| Crystal | Case | Theory | Remark | Result |
|---|---|---|---|---|
| SiO2 on Si(001) | Si dangling bond (backed by three Si, a model of the Pb1 centre) with P in place of the Si near the interface, 0.7 Å into the Si from interface 2 | HISS | one site in one model; not checked against measurements | passivation reaction energy (negative if exothermic) exchanging atoms with black P and Si (Fermi level at mid-gap of Si) -1.50 eV |
| Si DB (three C back bonds) with the DB atom replaced by P near the interface of SiO₂ on the (0001) and (000-1) faces of 4H-SiC | interface 1 (SiO₂ on the silicon face, (0001), of 4H-SiC), 0.8 Å into the 4H-SiC | HISS | one site in one model; not checked against measurements | passivation reaction energy (negative if exothermic) exchanging atoms with black P and Si (Fermi level at mid-gap of 4H-SiC) -0.02 eV |